Task: estimate the PBE0-D4//rev-vdW-DF2 result for the sublimation 1/2 Ga2(C6H14NO)2(Me)4(s) → GaC8H20NO(g) (C6H14NO has SMILES CC(C)N([O-])C(C)C) (molecular crystal, P-1, Z = 1 per primitive cell, hypothetical packing taken from the Al analogue) (remark: the same calculation in rev-vdW-DF2 missed its lab check on differences between like compounds).
Answer: vibrationless sublimation energy Δ_subE at 0 K 135.9 kJ/mol and molar enthalpy of sublimation at T = 298 K 129.4 kJ/mol

Task: estimate the r2SCAN result for an O atom (bonded to 3 In and 1 Zn at 2.04 to 2.35 Å) in a-InZnO (In:Zn = 2:1) (quenched structure 6, no defects) (remark: such values missed their lab check; a learned potential made the glass).
Answer: ¹⁷O quadrupole coupling C_Q (eQV_zz/h) 2.05 MHz and asymmetry parameter of the nuclear quadrupole interaction 0.43

Q: What does HSE06 ΔSCF on r2SCAN+rVV10 geometries give for a surface Zn atom (bonded to 4 O; 1.3 Å below the adsorbate-free surface's top heavy atom; one of 3 alike) beside intact adsorbed Mo(CO)6 on hydroxyl-covered wurtzite-type ZnO(0001) bearing 5.6 bridge-bonded OH groups per square nanometer (areal coverage of 0.92 per square nanometer) (remark: its lab check passed, but had no case like this; the slab has an unscreened polarization field; the slab's own field lowers the top's lines by roughly 0.2 eV against the substrate's; a bond of the surface opens)?
A: The Zn 2p3/2 chemical shift referenced to the substrate's own Zn 2p3/2 line is 0.43 eV.

Q: What does PBEsol give for a single Co adatom at a close-packed step of V(110) (remark: the adatom is metastable, as it's lower once it enters or rearranges the surface; functionals disagree on its spin)?
A: The step attachment energy at the ascending step edge, relative to the terrace (negative if bound to the step) is -0.630 eV.

Task: estimate the HSE06 at r2SCAN's lattice result for antisite arsenic on the gallium sublattice next to an oxygen-for-arsenic substitution (As_Ga–O_As) in zinc-blende GaAs (F-43m, No. 216) (+1 charge state, C_3v configuration).
Answer: ⟨d(O–Ga)⟩ (defect O, 3 neighbors, 64-site cell, 1 k-point) 1.993 Å

Q: What does r2SCAN on r2SCAN+rVV10 geometries give for a surface Si atom (bonded to 3 N, and to Cl of the adsorbate; 0.2 Å below the adsorbate-free surface's top heavy atom) beside reacted SiHCl3 (split into Cl2HSi (on N and Si) and Cl (on Si)) on β-Si3N4 (0001) surface without adsorbates (areal coverage of 0.67 per square nanometer) (remark: the surface is metastable, as it has a lower form; other products may be lower)?
A: The initial-state Bader charge of Si (no core hole) is 3.04 e and the q_Bader(Si) with the core hole (hole charge included) is 2.85 e.

Task: estimate the r2SCAN result for Cd on In's site in bixbyite In2O3 (Ia-3) (on the In site with 6 O neighbours at a mean 2.19 Å, net spin 2 μB at charge +1 and 1 μB at charge 0) (remark: the same atoms are lower as another defect; the host itself traps this carrier about as well; this method missed its lab check).
Answer: (0/+) defect level above the top of the valence band 0.01 eV and (0/+) defect level below the bottom of the conduction band 1.66 eV

Task: estimate the HSE06 on r2SCAN geometries result for an In atom (bonded to 6 O; 3.73 Å from the defect) at an O vacancy (charge +2; the missing O was bonded to 1 In and 2 Zn; nearest metals Zn at 2.0 Å, In at 2.0 Å, Zn at 2.1 Å, Ga at 3.5 Å and In at 3.7 Å) in amorphous In-Ga-Zn oxide (In:Ga:Zn = 1:2:1) (remark: such values missed their lab check, which had only other elements; a learned potential made the glass; includes a lasting rearrangement of the glass).
Answer: ¹¹⁵In quadrupolar coupling constant C_Q -139 MHz